Calculated properties

| crystal | space group | system | theory | remark | result | experimental value |
|---|---|---|---|---|---|---|
| Sc5Sb4S | I4/m | - | r2SCAN meta-GGA | - | volume 24 Å³ per atom | - |
| Au5Sr7 | C2/m | - | r2SCAN meta-GGA | - | density 6.32 g/cm³; cohesive energy 3.15 eV/atom; states at Fermi level 0.51 per eV per atom | - |
| Ga4Co3Mn | P4/mmm | - | r2SCAN meta-GGA | - | density 8.68 g/cm³; energy above competing phases 53 meV/atom; cohesive energy 3.76 eV/atom; states at Fermi level 0.29 per eV per atom | - |
| TmBiTe3 | R3m | - | HSE06 hybrid DFT | 4f levels left out | computed band gap 1.5 eV | - |
| wurtzite-stannite MnCu2GeSe4 | - | - | r2SCAN meta-GGA | - | largest atomic moment 4.25 μB; magnetisation 0.00 T; lead of parallel spins over the best other order -8 meV per magnetic atom | - |
| SnAg2BaS4 | I222 | - | a search for surface states (r²SCAN) | may differ on a face or cut of like energy | computed reach of empty surface states into the gap 0.00 eV; computed reach of filled surface states into the gap 0.00 eV; computed part of the gap that surface states fill 0.00 eV | - |
| BaCaO2 | I41/amd | (100) surface | r2SCAN meta-GGA | - | ionization potential 3.3 eV | - |
| InSe | Pnnm | - | r2SCAN meta-GGA | - | net moment 0.0 μB per atom | - |
| Cu3KO4 | Cmmm | - | r2SCAN meta-GGA | - | bulk modulus 61 GPa | - |
| Mn4Si7 | P-4c2 | ISPIN = 1 | r2SCAN meta-GGA | - | density 5.42 g/cm³; cohesive energy 4.38 eV/atom | Mn4Si7 (tetragonal Mn4Si7 type, P-4c2): density 5.186 g/cm³ |
| Mg3CdSe4 | Pmn21 | (010) surface | r²SCAN+rVV10 | - | ionization potential 6.4 eV | - |
| Pb15HfZr16O48 | Cm | - | r2SCAN meta-GGA | with spin-orbit coupling | energy above competing phases 117 meV/atom | - |